Computed values

monoclinic HfO2(010) between Pt(111) electrodes, Hf atom (bonded to 7 O at 2.03 to 2.57 Å; bonded to the added O; 2.9 Å into the monoclinic HfO2(010) from the electrode's outer plane) at interstitial O (1.9 Å into the monoclinic HfO2(010) from the electrode's outer plane) in a stack
functional: LAK ΔSCF on r2SCAN geometries
remark: atoms' shifts narrowly missed their lab check; one small model of the interface; the oxide's binding energies are probably too high
ΔBE (Hf 4f, Fermi-referenced solid minus vacuum-referenced HfF4 gas): -9.23 eV